DFT results

Within r2SCAN, monoclinic ordered Sn0.25Si0.5Ge0.25O2 [C2, No. 5] (remark: doubtful: it includes the strain energy of another functional's geometry) is found to have an alloy formation enthalpy from the C2221 parent compounds SiGeO4 and SnSiO4 of 0.773 meV atom⁻¹.